Calculations on P interstitial migration in TiSi2 (titanium silicide) (Cmcm) (stable configuration: substitutional P on the Si sublattice plus the ejected Si atom) with PBEsol on rescaled r²SCAN geometries (remark: not checked against measurements; the lowest interstitial has a host atom off its site, which may take a high barrier to reach; in the undisturbed crystal it would dissolve less, bind to vacancies more strongly and perhaps move faster; a lower path may have been missed; reaching this path from the most stable site may cost more) yield a migration energy E_m within the (010) plane excluding ZPE of 1.37 eV and a ZPE-corrected (010) in-plane migration barrier (ZPE from r2SCAN) of 1.36 eV.